Calculated properties

Crystal & Space group & Case & Functional & Remark & Result \\
\hline
BaCaCuBiO5 & P4mm & Cl substituting for O (4-fold site), 1 in 20 & DFT-HSE06 & doubtful & net spin moment of the cell 0.498 μB; largest spin moment on one atom 0.676 μB \\
Pt2Ni3 & Pm, monoclinic & - & DFT-PBEsol & - & net magnetic moment 0.53 μB per atom \\
Ca2MgZn3 & P6_3/mmc, hexagonal & Cu_Mg center, 1 in 6 & DFT-PBEsol & - & substitution energy 0.02 eV \\
WC-type HfS & P-6m2 & (11-20) surface, 6.7 Å film & DFT (LDA) & doubtful: it includes the strain energy of another functional's geometry & surface energy 2.13 J/m² \\
BaRh2Zn & R-3m, rhombohedral & Ag_Rh center, 6.25% Ag & DFT-r2SCAN & - & lattice constant a 4.460 Å; lattice constant c 16.50 Å; mean distance from the doped site to its 7 nearest neighbours 2.733 Å; change in volume per atom 0.717 % \\
Co2HfSi2 & I4/mmm, tetragonal & Ga_Co center, 1 in 10 & DFT-HSE06 & - & density of states within about 0.4 eV of the Fermi level 0.321 states/eV per atom \\
MgZn5SeTe5 & P3m1, trigonal & neutral Mg_i center, 36-atom cell, from the pure elements & DFT-HSE06 & doubtful: it includes the strain energy of another functional's geometry & formation energy 2.07 eV \\
InGaNAs & Pmc2_1, orthorhombic & (110) surface plane, 6.6 Å film & DFT-r2SCAN & - & ionization potential 5.39 eV \\
In3NPSb & Cm, monoclinic & - & SCAN+rVV10 & - & density of states within about 0.4 eV of the Fermi level 0.172 states/eV per atom \\
LaCu5 & F-43m, cubic & neutral V_Cu center (6-fold site), 24-atom cell & DFT-r2SCAN & - & mean outward shift of the defect site's first shell of neighbours 0.102 Å; largest shift of a host atom 0.236 Å \\
AgInSe2 & R-3m & Bi substituting for Se, 12.5% Bi & DFT-PBEsol & - & density of states within about 0.4 eV of the Fermi level 0.336 states/eV per atom \\
SrYAgSe3 & P2_1/m, monoclinic & - & SevenNet-l3i5 (machine-learned potential) & - & volume 26.8 Å³ per atom \\
ScAlInGaO6 & R3, rhombohedral & - & vdW-DF & - & energy of mixing from ScIn2GaO6 and ScAl2GaO6 in the R3 structure -2.798 meV/atom \\
Nb3SnS6 & P6_322, hexagonal & neutral S_Sn center, 40-atom cell & DFT-PBEsol & - & density of states within about 0.4 eV of the Fermi level 0.411 states/eV per atom \\
RuPt9Pd2 & P4/mmm, tetragonal & Al_Pt center (site 1 of 4), 1 in 18 & DFT-HSE06 & - & density of states within about 0.4 eV of the Fermi level 0.888 states/eV per atom \\
Tl3TeO3F3 & R3 & In substituting for Tl (next to 3 F and 3 O), 1 in 9 & DFT (LDA) & doubtful: it includes the strain energy of another functional's geometry & substitution energy -0.33 eV \\
Si5C & P2/m, monoclinic & neutral Si_i center, 24-atom cell & DFT-r2SCAN & - & density of states within about 0.4 eV of the Fermi level 0.125 states/eV per atom \\
Zn3Si3WO12 & R3, rhombohedral & Hg_Zn center, 1 in 6 & optB88-vdW & doubtful: it includes the strain energy of another functional's geometry & substitution energy 2.75 eV \\
Mg5Rh6Cu & Immm, orthorhombic & (001) surface plane, 13.0 Å film & r2SCAN+SOC & doubtful: it includes the strain energy of another functional's geometry & surface energy 1.71 J/m² \\
Mg2InAsN4 & Pmn2_1, orthorhombic & - & DFT-PBEsol & - & elastic Debye temperature 537.3 K \\
Bi3SbS2Se2Te2 & Pm, monoclinic & - & evGW0@r2SCAN & - & computed band gap 0.69 eV \\
MgZn2Cd2HgTe6 & Cm, monoclinic & - & DFT-PBEsol & - & hole mass (harmonic mean over directions) 0.193 m_e; energy of mixing from Mg3Cd2HgTe6 and Zn3Cd2HgTe6 in the Cm structure 4.438 meV/atom \\
RuCoNi & Pmm2 & - & MACE-MPA-0 (machine-learned potential) & - & lowest optical phonon at the zone centre (negative if imaginary) 94.72 cm⁻¹ \\
Nb2CuZn3 & P63/mmc & (10-10) surface, 4.3 Å film & BEEF-vdW & - & density of states within about 0.2 eV of the Fermi level 0.688 states/eV per atom \\